Q: What does r2SCAN+rVV10 and r2SCAN give for Ag2MgSnTe4 [#82]?
A: The electron Frohlich coupling is 0.149, the electron polaron binding is 3.2 meV, the electron polaron mass is 0.10 m_e, the hole Frohlich coupling is 0.274, the hole polaron binding is 6.0 meV and the mean longitudinal polar phonon is 22 meV.

Q: What does r2SCAN+rVV10 give for CrV2S6 [#13] (evaluated at temperature T = 600 K)?
A: The median speed (heat carriers along the best direction) is 2.5 km/s and the median lifetime (heat carriers along the best direction) is 5.3 ps.

Q: What does r2SCAN+SOC give for Cd2SeS [#115]?
A: The undoped Seebeck coefficient (a, 900 K) is -472 μV/K and the undoped Seebeck coefficient (c, 900 K) is -496 μV/K.

Task: estimate the r²SCAN result for Bi2(SO4)3 [#15].
Answer: hole Frohlich coupling 9.89 and mean longitudinal polar phonon 44 meV

Q: What does r2SCAN+rVV10 give for SrCa5Te6 [#12] (evaluated at temperature T = 300 K)?
A: The lattice thermal conductivity within one 100 nm grain (a) is 4.1 W/(m K), the lattice thermal conductivity within one 100 nm grain (b) is 3.6 W/(m K) and the lattice thermal conductivity within one 100 nm grain (c) is 4.2 W/(m K).

Q: What does r2SCAN+U and HSE06 give for MgV2O4 [#8]?
A: The electronic permittivity is 4.32, the ionic permittivity is 7.44, the refractive index is 2.08, the birefringence is 0.122, the reflectance below the gap is 0.123 and the electronic polarisability is 9.37 Å³ per formula unit.

Task: estimate the r2SCAN+rVV10 and r2SCAN result for Ba4WN4Cl2 [#11].
Answer: electron Frohlich coupling 3.02, electron polaron binding 100 meV, electron polaron mass 1.3 m_e, hole Frohlich coupling 7.29 and mean longitudinal polar phonon 32 meV

Task: estimate the r2SCAN+rVV10 result for CaSn2O3 [#62].
Answer: rms displacement at 298 K (O, a) 0.095 Å, rms displacement at 298 K (O, b) 0.121 Å and rms displacement at 298 K (O, c) 0.112 Å

Task: estimate the r²SCAN result for Ag6V2O5(AsO4)2 [#15].
Answer: rms displacement at 298 K (As, a) 0.095 Å, rms displacement at 298 K (As, b) 0.107 Å, rms displacement at 298 K (As, c) 0.091 Å, rms displacement at 298 K (O, a) 0.124 Å, rms displacement at 298 K (O, b) 0.135 Å and rms displacement at 298 K (O, c) 0.121 Å

Task: estimate the r²SCAN result for Ca2Pd2In [#15].
Answer: mean phonon frequency (Ca) 151 cm-1, mean phonon frequency (Pd) 106 cm-1 and mean phonon frequency (In) 115 cm-1

Task: estimate the r2SCAN+U result for Ba2Co2ClF7 [#11] (evaluated at temperature T = 300 K).
Answer: lattice thermal conductivity 1.2 W/(m K), isotopically pure lattice thermal conductivity 1.2 W/(m K), lattice thermal conductivity in 100 nm grains 1.1 W/(m K), lattice thermal diffusivity 0.50 mm²/s, isochoric heat capacity 2.35 MJ/(m³ K) and heat capacity weighted anharmonic linewidth percent of frequency 7.6

Q: What does r2SCAN+rVV10 give for BaZnTiSe4 [#125] (evaluated at temperature T = 300 K)?
A: The lattice thermal conductivity (a) is 1.5 W/(m K), the lattice thermal conductivity (b) is 1.5 W/(m K) and the lattice thermal conductivity (c) is 2.7 W/(m K).